When a dilute Sb solute in CaAg2Ge2 (I4/mmm) is calculated with r²SCAN (remark: it replaces Ge), the solution energy at the solubility limit is 0.53 eV and the relaxation volume ΔV_rel is 12.4 Å³ per solute atom.
We ran r²SCAN on a dilute Sn solute in ScAg2Al (Fm-3m) (remark: it replaces Al) and found that its solution energy at the solubility limit is 0.16 eV, its relaxation volume ΔV_rel is 6.7 Å³ per solute atom and its vacancy–solute binding energy at the most strongly binding neighbor site is 0.22 eV.
When Mn in dilute solid solution in Cu3Au-type PtNi₃ is calculated with r²SCAN (remark: it replaces Ni), the solution energy at the solubility limit is 0.23 eV, the relaxation volume ΔV_rel is 3.1 Å³ per solute atom and the impurity magnetic moment is 3.7 μB.
When V in dilute solid solution in Mn5Si3-type Ti₅Si₃ is calculated with r²SCAN (remark: it replaces Ti), the solution energy at the solubility limit is 0.03 eV, the relaxation volume ΔV_rel is -4.4 Å³ per solute atom and the impurity magnetic moment is 0.2 μB.
We ran r²SCAN on a dilute Pt solute in Co2B (I4/mcm) (remark: it replaces Co) and found that its solution energy at the solubility limit is 1.13 eV, its relaxation volume ΔV_rel is 6.4 Å³ per solute atom and its impurity magnetic moment is 0.2 μB.
We ran r²SCAN on P in dilute solid solution in cubic Al₂Mo₃C (P4₁32) (remark: it replaces C) and found that its solution energy at the solubility limit is 0.90 eV and its relaxation volume ΔV_rel is 13.3 Å³ per solute atom.
When dilute C substituting for O in 4H-RuBaO₃ is calculated with r²SCAN, the solution energy at the solubility limit is 3.31 eV and the relaxation volume ΔV_rel is 3.5 Å³ per solute atom.
We ran r²SCAN on Ga in dilute solid solution in hexagonal AuThSi (P-6m2) (remark: it replaces Au) and found that its solution energy at the solubility limit is -0.03 eV and its relaxation volume ΔV_rel is -3.7 Å³ per solute atom.
We ran r²SCAN on Si in dilute solid solution in tetragonal Pt₃Ni (P4/mmm) (remark: it replaces Ni) and found that its solution energy at the solubility limit is 0.44 eV and its relaxation volume ΔV_rel is 0.2 Å³ per solute atom.
We ran r²SCAN on a dilute Ba solute in LaRu2As2 (I4/mmm) (remark: it replaces La) and found that its solution energy at the solubility limit is 0.53 eV and its relaxation volume ΔV_rel is 6.5 Å³ per solute atom.
When Al in dilute solid solution in cubic Zn₄Pd₁₃La₆ (Im-3m) is calculated with r²SCAN (remark: it replaces Zn), the solution energy at the solubility limit is -0.06 eV and the relaxation volume ΔV_rel is 0.8 Å³ per solute atom.
We ran r²SCAN on Ca in dilute solid solution in tetragonal WSi₂ (I4/mmm) (remark: it replaces W) and found that its solution energy at the solubility limit is 4.28 eV and its relaxation volume ΔV_rel is 11.7 Å³ per solute atom.
We ran r²SCAN on As in dilute solid solution in Laves phase Cu₃Mg₂Si (remark: it replaces Si) and found that its solution energy at the solubility limit is 0.80 eV and its relaxation volume ΔV_rel is 3.8 Å³ per solute atom.
We ran r²SCAN on Al in dilute solid solution in orthorhombic Ir₃RuO₈ (Immm) (remark: it replaces Ru) and found that its solution energy at the solubility limit is 0.31 eV and its relaxation volume ΔV_rel is -4.6 Å³ per solute atom.
We ran r2SCAN+rVV10 on Ir in dilute solid solution in rhombohedral Pt₂Te₃ (R-3m) (remark: it replaces Pt) and found that its solution energy at the solubility limit is 0.03 eV and its relaxation volume ΔV_rel is -2.2 Å³ per solute atom.
We ran r²SCAN on a dilute Y solute in L12 Cu3Ag (Pm-3m) (remark: it replaces Ag) and found that its solution energy at the solubility limit is 1.43 eV and its relaxation volume ΔV_rel is 10.8 Å³ per solute atom.